{"compound": "AuSn₄ (010) deposited on BiF₃ (010)", "method": "r2SCAN+rVV10 with HSE06 band edges", "remark": "this method failed a lab check: a barrier's change between two metals on one substrate", "Schottky barrier Φp [eV]": 4.66}
{"compound": "NiSi3 on amorphous HfO2", "method": "r2SCAN with HSE06 band edges", "remark": "a learned potential made the glass; doubtful", "Schottky barrier Φp [eV]": 4.01}
{"compound": "In₃Hf electrode on a-ZrO₂", "method": "r2SCAN with HSE06 band edges", "remark": "a learned potential made the glass; doubtful", "Schottky barrier Φp [eV]": 3.95}
{"compound": "Mo₃Al electrode on a-Al₂O₃", "method": "r2SCAN with HSE06 band edges", "remark": "a learned potential made the glass; doubtful", "Schottky barrier Φp [eV]": 4.51}
{"compound": "TbMg (110) deposited on orthorhombic CsPbBr₃ (010), coincidence cell 2", "method": "r2SCAN+rVV10 with HSE06 band edges", "remark": "this method failed a lab check: a barrier's change between two metals on one substrate; 4f levels left out", "Schottky barrier Φp [eV]": 1.23}
{"compound": "PtRu electrode on a-Al₂O₃", "method": "r2SCAN with HSE06 band edges", "remark": "a learned potential made the glass; doubtful", "Schottky barrier Φp [eV]": 3.47}
{"compound": "Co3Ta on amorphous Al2O3", "method": "r2SCAN with HSE06 band edges", "remark": "a learned potential made the glass; doubtful", "Schottky barrier Φp [eV]": 4.22}
{"compound": "IrMo electrode on a-Al₂O₃", "method": "r2SCAN with HSE06 band edges", "remark": "a learned potential made the glass; doubtful", "Schottky barrier Φp [eV]": 4.02}
{"compound": "Ni₂Si (101) deposited on Bi₂GeTe₄ (0001)", "method": "r2SCAN+rVV10 with HSE06 band edges", "remark": "this method failed a lab check: a barrier's change between two metals on one substrate", "Schottky barrier Φp [eV]": 0.474}
{"compound": "CdTi electrode on a-Al₂O₃", "method": "r2SCAN with HSE06 band edges", "remark": "a learned potential made the glass; doubtful", "Schottky barrier Φp [eV]": 4.66}
{"compound": "Al₃W electrode on a-HfO₂", "method": "r2SCAN with HSE06 band edges", "remark": "a learned potential made the glass; doubtful", "Schottky barrier Φp [eV]": 4.42}
{"compound": "Fe₃Os electrode on a-HfO₂", "method": "r2SCAN with HSE06 band edges", "remark": "a learned potential made the glass; doubtful", "Schottky barrier Φp [eV]": 3.60}